Simulation summary

DFT-PBEsol run on Pt3NiSi4 (P21/m, No. 11), Cu_Si center (next to 1 Ni, 5 Pt and 2 Si), 6.25% Cu-doped finished: density of states within about 0.4 eV of the Fermi level = 0.242 states/eV per atom